With r2SCAN+rVV10, we obtain for half-Heusler NiZrGe (space group F4̄3m) an energy of formation of -0.86 eV per atom.
With DFT-HSE06, we obtain for SnZnCd₂Cs₂Sb₄ (space group P4₂/mcm) (no spin) an energy of formation of -0.30 eV per atom.